r2SCAN on r2SCAN+rVV10 geometries predicts that a vacuum-separated ZrO2 (-111) slab containing 6 cation layers and constructed from the monoclinic structure (space group P21/c) (bare, doped with 2 N for O and 1 O vacancy per 44 Å² cell, dopants in the second cation layer) (remark: not checked against measurements) has a solution energy (taking up NH3 and giving off H2O) of 3.049 eV per N and a change on doping in the vacuum-level step (face near the dopants minus far face) of 0.29 eV.

RPBE gives the Σ59 (3 3 10)[1-10] symmetric tilt grain boundary in bcc Nb (remark: the same calculation in r2SCAN missed its lab check; may depend on the cell's size) a grain boundary energy of 1.209 J/m².

PBE0-D3(BJ)//ωB97X-D3(BJ) predicts that the gas-phase ion-pair formation e⁻ + AlCl2(NMe3) → AlCl(NMe3)⁺ + Cl⁻ + e⁻ (remark: not checked against measurements) has a thermochemical threshold energy at 0 K of 7.09 eV.

ωB97M-V//r2SCAN+rVV10 predicts that XeF2 adsorbed on α-cristobalite SiO2(101) with 4.9 Si-CH3 per nm² (coverage 0.61 per nm², intact) (remark: not checked against measurements; at best metastable, as a reacted form is lower in r2SCAN+rVV10) has an adsorption energy (negative if bound) of -0.31 eV.

RPBE//r2SCAN+rVV10 predicts that the etch step CH3Cl(g) → CH3 (on 1 Si) + Cl (on 1 Si) (CH3Cl breaking its C-Cl bond) on bare CoSi2(111), ending in a Si-Co-Si trilayer (1.10 nm² cell) (remark: not checked against measurements; a structure isn't fully relaxed; its electronic state is in doubt) has an activation barrier (from the adsorbed state) of 1.13 eV, a transition-state energy (relative to the separated reactants) of 1.38 eV, a reverse barrier of 2.38 eV and an overall barrier (largest rise from any state to a later one) of 1.38 eV.

r2SCAN predicts that diffusion of interstitial H in Ge (path: the lowest for long-range travel, charge -1) has a migration barrier of 0.57 eV.

ωB97M-V//ωB97X-D3(BJ) predicts that the gas-phase dissociation SiHF2I⁻ → SiHFI⁻ + F (remark: not checked against measurements) has a dissociation energy at 0 K of 4.66 eV.

transition-state theory on rev-vdW-DF2//r2SCAN+rVV10 (no better than guessing on published processes) gives the initial uptake of Mo(CO)6 after the inhibitor butanal (100 Pa; a full layer wherever it stays) on bare Mo(110) versus amorphous SiO2 with 4.1 OH per nm² (precursor at 10 Pa) (remark: this method missed its lab check on sticking probabilities; first steps on ideal surfaces, not a film's selectivity; one patch of a glass that a learned potential made; the slab has a lower form; this approach missed its lab check on selectivity; uptake on Mo(110) may be too low) a log10 of the uptake rate on Mo(110) over that on SiO2 (150 °C) of -40.0, a log10 of the uptake rate on Mo(110) over that on SiO2 (250 °C) of -33.0 and a log10 of the uptake rate on Mo(110) over that on SiO2 (350 °C) of -28.2.

r2SCAN+rVV10 predicts that the reaction Si-CH3 + H2O → Si-OH + CH4 of one molecule with one Si-CH3 bond in Si27C18O45H54 model of organosilicate glass (SiCOH) with a methyl-to-silicon ratio of 2:3 (at one 1.84 Å bond picked for a low product, with the attacked Si bonded to 3 O and 1 C, and the leaving C to 3 H and 1 Si at angles of 107°, 112° and 113° to the bond, with the molecule beside it, before it reacts) (remark: the glass is a bond-switching model) has a distance from the attacked Si to the leaving C of 1.84 Å, a distance from the attacked Si to the molecule's O of 3.54 Å, a distance from the molecule's O to the transferred H of 0.97 Å and a distance from the leaving C to the transferred H of 3.06 Å.

HISS gives the F-for-O substitution in amorphous Ga-Zn oxide with 2 Ga to every 1 Zn (for EF at the conduction band minimum and ½F2 and ½O2 reservoirs, at the oxygen site formerly bound to gallium at 1.85 and 1.92 Å and zinc at 2.20 and 2.24 Å) (remark: a learned potential made the glass; not checked against measurements; one site in one model; may include the glass's own relaxation) a formation energy (charge +1) of 0.19 eV.

LC-ωPBE-D3(BJ)/SMD//B3LYP-D4 gives the aqueous cleavage of the B-O bond of B(OH)2-OPO(OH)2 (a cluster model of borophosphosilicate glass) by HF2⁻ (3 further explicit waters, etchant at 1 mol/L, associative path) (remark: this method missed its lab check) a Gibbs energy barrier at 25 °C (largest rise from the reactants or any minimum reached first) of 34.9 kJ/mol and a log10 of the Eyring rate per bond in s⁻¹ (25 °C, 1 mol/L of etchant) of 6.7.

harmonic transition-state theory on optB88-vdW//rev-vdW-DF2 predicts that the reaction NH3* → NH2* + H* on Ir(111) precovered with 7.8 F per nm² (1.03 nm² cell) (remark: the same calculation in rev-vdW-DF2 missed its lab check on clean surfaces' barriers; any barrier to entering the layer is left out) has a log10 of the reaction probability per collision from the gas (300 °C, if the layer doesn't block it) of 0.0.